ordered Mg0.25Zn0.75Te(110) surface (space group No. 121), outermost layer MgZnTe2, subsurface Te, from the bulk band edges / DFT-HSE06 / CBM depth below vacuum 3.29 eV
Tl2GeSe3 (space group P-1), Ge on Se's site, site 2i at 0.48 0.6 0.74 / r²SCAN+rVV10 with HSE06 band edges (remark: further charges may be stable) / no. of unpaired e⁻ (charge +2) 0.00 / no. of unpaired e⁻ (charge +1) 1 / no. of unpaired e⁻ (charge 0) 0.00 / no. of unpaired e⁻ (charge -2) 0.00
massicot (lead(II) oxide), C replacing O (C_O) / DFT-HSE06 / transition level ε(4+/3+) measured from the VBM 0.54 eV / transition level ε(4+/3+) measured down from the CBM 2.41 eV
AgInS2 (space group R-3m), Sr on Ag's site, in the growth that favours it most / r²SCAN with HSE06 band edges / formation energy ΔEf with the Fermi level at the center of the bandgap 0.04 eV
ZrSi2O6 (space group C2/c), (110) surface, ending in O over ZrO / DFT-r2SCAN / surface energy σ 0.97 J m⁻²
Ag2BeSiSe4 (space group I-4), Se on Si's site / r²SCAN with HSE06 band edges (remark: further charges may be stable) / ZPL energy for hole capture by the -1 charge state 1.50 eV / reorganization energy for hole capture by the q = -1 defect 0.69 eV / average phonon energy ⟨ħω⟩ for hole trapping at a defect of charge -1 9 meV / lower limit on the Huang–Rhys factor for hole capture by a center of charge -1 81.4 / classical barrier for nonradiative hole capture in charge state -1 0.23 eV / free-to-bound emission peak (radiative hole capture, initial q = -1) 0.80 eV
RhPSe (space group P213), interstitial H, in the growth that favours it most / r²SCAN with HSE06 band edges / formation energy in the +1 charge state with the Fermi level at the valence band maximum 0.81 eV / formation energy in the -1 charge state with the Fermi level at the valence band maximum 3.30 eV
SrAgSF(101) surface (space group No. 129), outermost layer S, subsurface AgF, from the bulk band edges / DFT-HSE06 / CBM depth below vacuum 3.49 eV
CdInPS (space group R3m), In vacancy / r²SCAN+rVV10 with HSE06 band edges (remark: further charges may be stable) / no-phonon line energy for electron trapping by the defect in charge state +3 1.02 eV / lattice reorganization energy λ (e⁻ capture, initial q = +3) 0.62 eV / ⟨ħω⟩ (e⁻ capture, initial q = +3) 12 meV / lower bound on the electron–phonon coupling strength (Huang–Rhys S) for electron capture at defect charge +3 51.5 / classical ΔEb for nonradiative electron capture at charge +3 0.06 eV
InAl2As3 (space group Cc) / r²SCAN+rVV10 / nearest-neighbour Al–As distance 2.44 Å / nearest-neighbour In–As distance 2.61 Å
Sc3RhC4(100) surface (space group No. 71), outermost layer Sc3RhC4, subsurface Sc3RhC4 / DFT-r2SCAN / mean in-plane tensile surface stress 0.5 N/m
Ba2Sc2(B2O5)(BO3)2(101) surface (space group No. 15), outermost layer a half-occupied layer of ScO2, subsurface BO, from the bulk band edges / DFT-r2SCAN / CBM depth below vacuum 2.18 eV
ScCuGe (space group P-62m), neutral Sc vacancy, Sc-rich / DFT-r2SCAN / ΔEf without atomic relaxation 3.55 eV / ΔM_tot 0.0 μ_B
Pb(BF4)Br (space group C2/m) / r²SCAN+rVV10 / nearest-neighbour B–F distance 1.37 Å / nearest-neighbour Pb–F distance 2.52 Å / nearest-neighbour Pb–Br distance 2.83 Å
BaNbO3(10-11) surface (space group No. 194), outermost layer BaO, subsurface Nb, from the bulk band edges / DFT-HSE06 / VBM depth below vacuum 2.80 eV
Ba2Si5N8(001) surface (space group No. 31), outermost layer Si, subsurface BaN2, from the bulk band edges / DFT-HSE06 / VBM depth below vacuum 3.30 eV
Gd2Si0.375Ge0.625O5 (space group No. 14), random alloy / DFT-r2SCAN / volume 13.4 Å^3/atom
Cu2HgGeSe2S2(001) surface (space group No. 5), outermost layer Hg, subsurface Se / DFT-r2SCAN / work function φ 5.25 eV
monoclinic zirconia, C replacing O neighboring a vacancy on the O sublattice (C_O–V_O) / DFT-HSE06 (remark: C_O–v_O(+8) is lower with its parts further apart; the host may rearrange around C_O–v_O(+8); C_O–v_O(+8) may not be converged; C_O(+6) may not be converged) / Eb ((C_O–V_O)[8+] formed from C_O[6+] + V_O[2+], positive means attraction) -2.09 eV
cadmium tin phosphide chalcopyrite / r²SCAN+rVV10 / volume 25.2 Å^3/atom
LiCaSi2(100) surface (space group No. 62), outermost layer 2 Li, subsurface Ca / DFT-r2SCAN / work function φ 2.89 eV
Fe11Si (space group Cmmm), (010) surface, ending in 4 Fe over 4 Fe / DFT-r2SCAN / work function φ 4.91 eV
CaAl2Te4 (space group P4/nbm), Al vacancy, site 2d at 0.75 0.25 0.5, in the growth that favours it most / r²SCAN+rVV10 with HSE06 band edges (remark: further charges may be stable) / formation energy in the +1 charge state with the Fermi level at the valence band maximum 1.17 eV / formation energy in the -1 charge state with the Fermi level at the valence band maximum 2.62 eV / formation energy in the -2 charge state with the Fermi level at the valence band maximum 3.74 eV / formation energy in the -3 charge state with the Fermi level at the valence band maximum 5.07 eV
palladium(II) disulfate (PdS2O7) (space group No. 14) / DFT-r2SCAN / calculated VBM–CBM gap 1.99 eV